LaCO3F (P-62m) by DFT (PBEsol) (remark: doubtful) => hole conductivity effective mass (directional harmonic mean) 2.175 m0
ScNiCu (Cmcm), (100) facet, slab thickness = 3.9 Å by hybrid DFT (HSE06) => theoretical band gap Eg 0.0 eV